DFT results

Q: What does DFT-PBE give for Ba2SnTiO6 (P4/mmm, No. 123) (+1.6% (001) biaxial strain)?
A: The volume is 14.2 Å³/atom.

Q: What does DFT-PBEsol give for Ta2VC3 (P-6, No. 174)?
A: The volume is 11.0 Å³/atom.

Task: estimate the DFT-PBE result for TaNiGe2 (I4/mmm).
Answer: volume 15.1 Å³/atom

Q: What does DFT-r2SCAN give for GaVO4 (Cmmm, No. 65)?
A: The volume is 9.8 Å³/atom.